compound	symmetry	method	theoretical bandgap [eV]
FeLa<sub>2</sub>CaO<sub>6</sub>	#2	HSE06	3.25
Cr<sub>2</sub>PdAg<sub>2</sub>S<sub>6</sub>	#12	HSE06	1.55
FeRb<sub>4</sub>S<sub>4</sub>	#137	HSE06	0.70
PdPt2P	Cmcm	r2SCAN	0.00
AgPt2S4	P2/m	HSE06	1.07
C<sub>3</sub>H<sub>10</sub>CuO<sub>8</sub>	#2	HSE06	4.23
U<sub>2</sub>LiNa<sub>3</sub>Se<sub>6</sub>	#12	HSE06	2.26
MoPaBiO<sub>6</sub>	#163	r2SCAN	0.32